Calculations on Ca2Pt2In [C2/c] with DFT (r2SCAN) yield a phonon-limited resistivity at 300 K along the best direction in r2SCAN of 18.93 μΩ cm.

Calculations on Ca2PdCu [P2_1/m] with DFT (r2SCAN) yield a phonon-limited resistivity at 300 K along the best direction in r2SCAN of 5.71 μΩ cm.

Calculations on Dy4Ni3Ir [Pmm2] with DFT (r2SCAN) yield a phonon-limited resistivity at 300 K along the best direction in r2SCAN of 25.67 μΩ cm.

Calculations on Ho3Ni6Al2 [Im-3m] with DFT (r2SCAN) yield a phonon-limited resistivity at 300 K along the best direction in r2SCAN of 60.60 μΩ cm.

With DFT (r2SCAN), we obtain for Hf5BN4 [R-3m] a phonon-limited resistivity at 300 K along the best direction in r2SCAN of 25.11 μΩ cm, a ratio of the highest to the lowest resistivity by direction in r2SCAN of 1.42, a phonon-limited resistivity at 77 K by Ziman's formula in r2SCAN of 3.71 μΩ cm, a rise of the phonon-limited resistivity with temperature at 300 K in r2SCAN of 0.413 % per K, a Drude lifetime of the electrons at 300 K in r2SCAN of 5.3 fs and a plasma energy in r2SCAN of 5.74 eV.

With DFT (r2SCAN), we obtain for Th5As4Se [Immm] a phonon-limited resistivity at 300 K along the best direction in r2SCAN of 18.27 μΩ cm, a ratio of the highest to the lowest resistivity by direction in r2SCAN of 1.09, a phonon-limited resistivity at 77 K by Ziman's formula in r2SCAN of 3.88 μΩ cm, a rise of the phonon-limited resistivity with temperature at 300 K in r2SCAN of 0.347 % per K, a Drude lifetime of the electrons at 300 K in r2SCAN of 10.1 fs and a plasma energy in r2SCAN of 5.01 eV.

Calculations on SrIn5 [P6/mmm] with DFT (r2SCAN) yield a phonon-limited resistivity at 300 K along the best direction in r2SCAN of 33.16 μΩ cm, a ratio of the highest to the lowest resistivity by direction in r2SCAN of 2.73, a phonon-limited resistivity at 77 K by Ziman's formula in r2SCAN of 10.00 μΩ cm, a rise of the phonon-limited resistivity with temperature at 300 K in r2SCAN of 0.337 % per K, a Drude lifetime of the electrons at 300 K in r2SCAN of 3.5 fs and a plasma energy in r2SCAN of 5.73 eV.

With DFT (r2SCAN), we obtain for HfVB4 [P6/mmm] a phonon-limited resistivity at 300 K along the best direction in r2SCAN of 7.95 μΩ cm, a ratio of the highest to the lowest resistivity by direction in r2SCAN of 1.46, a phonon-limited resistivity at 77 K by Ziman's formula in r2SCAN of 0.56 μΩ cm, a rise of the phonon-limited resistivity with temperature at 300 K in r2SCAN of 0.482 % per K, a Drude lifetime of the electrons at 300 K in r2SCAN of 16.3 fs and a plasma energy in r2SCAN of 5.82 eV.

Calculations on Tm3Ru [Pnma] with DFT (r2SCAN) yield a phonon-limited resistivity at 300 K along the best direction in r2SCAN of 87.59 μΩ cm.

Calculations on Ni3PtGa4 [R3] with DFT (r2SCAN) yield a phonon-limited resistivity at 300 K along the best direction in r2SCAN of 22.81 μΩ cm.

Calculations on BaPd5Sn3 [Cmcm] with DFT (r2SCAN) yield a phonon-limited resistivity at 300 K along the best direction in r2SCAN of 33.44 μΩ cm.

With DFT (r2SCAN), we obtain for Hf3MoZn2 [Cmmm] a phonon-limited resistivity at 300 K along the best direction in r2SCAN of 61.47 μΩ cm.

With DFT (r2SCAN), we obtain for SmZnGe [P6_3/mmc] a phonon-limited resistivity at 300 K along the best direction in r2SCAN of 31.57 μΩ cm.

Calculations on Zr2TcRu [Fm-3m] with DFT (r2SCAN) yield a phonon-limited resistivity at 300 K along the best direction in r2SCAN of 4.34 μΩ cm, a ratio of the highest to the lowest resistivity by direction in r2SCAN of 1.00, a phonon-limited resistivity at 77 K by Ziman's formula in r2SCAN of 0.60 μΩ cm, a rise of the phonon-limited resistivity with temperature at 300 K in r2SCAN of 0.367 % per K, a Drude lifetime of the electrons at 300 K in r2SCAN of 28.1 fs and a plasma energy in r2SCAN of 6.33 eV.

Calculations on TiNb2C2 [C2/c] with DFT (r2SCAN) yield a phonon-limited resistivity at 300 K along the best direction in r2SCAN of 31.62 μΩ cm, a ratio of the highest to the lowest resistivity by direction in r2SCAN of 3.46, a phonon-limited resistivity at 77 K by Ziman's formula in r2SCAN of 7.13 μΩ cm, a rise of the phonon-limited resistivity with temperature at 300 K in r2SCAN of 0.406 % per K, a Drude lifetime of the electrons at 300 K in r2SCAN of 6.6 fs and a plasma energy in r2SCAN of 3.66 eV.

Calculations on MgHfB4 [Immm] with DFT (r2SCAN) yield a phonon-limited resistivity at 300 K along the best direction in r2SCAN of 11.16 μΩ cm, a ratio of the highest to the lowest resistivity by direction in r2SCAN of 1.26, a phonon-limited resistivity at 77 K by Ziman's formula in r2SCAN of 0.71 μΩ cm, a rise of the phonon-limited resistivity with temperature at 300 K in r2SCAN of 0.539 % per K, a Drude lifetime of the electrons at 300 K in r2SCAN of 18.1 fs and a plasma energy in r2SCAN of 4.65 eV.

Calculations on In3GeO6 [Cmc2_1] with DFT (r2SCAN) yield a phonon-limited resistivity at 300 K along the best direction in r2SCAN of 24.47 μΩ cm.

Calculations on TiCu3Al2 [P63/mmc] with DFT (r2SCAN) yield a phonon-limited resistivity at 300 K along the best direction in r2SCAN of 29.03 μΩ cm.

Calculations on HfPd6Sn [P4/mmm] with DFT (r2SCAN) yield a phonon-limited resistivity at 300 K along the best direction in r2SCAN of 15.13 μΩ cm.

With DFT (r2SCAN), we obtain for Ca2Ir3Al9 [Cmcm] a phonon-limited resistivity at 300 K along the best direction in r2SCAN of 26.33 μΩ cm.

Calculations on Hf3InN [Cmcm] with DFT (r2SCAN) yield a phonon-limited resistivity at 300 K along the best direction in r2SCAN of 16.09 μΩ cm.

With DFT (r2SCAN), we obtain for Er4Rh7Ge6 [Im-3m] a phonon-limited resistivity at 300 K along the best direction in r2SCAN of 48.34 μΩ cm.

With DFT (r2SCAN), we obtain for Y2RuGa4Si2 [I4/mmm] a phonon-limited resistivity at 300 K along the best direction in r2SCAN of 36.08 μΩ cm.

With DFT (r2SCAN), we obtain for hexagonal Pd2Ge [P-62m] a phonon-limited resistivity at 300 K along the best direction in r2SCAN of 14.08 μΩ cm, a ratio of the highest to the lowest resistivity by direction in r2SCAN of 1.30, a phonon-limited resistivity at 77 K by Ziman's formula in r2SCAN of 3.46 μΩ cm, a rise of the phonon-limited resistivity with temperature at 300 K in r2SCAN of 0.346 % per K, a Drude lifetime of the electrons at 300 K in r2SCAN of 12.3 fs and a plasma energy in r2SCAN of 4.89 eV.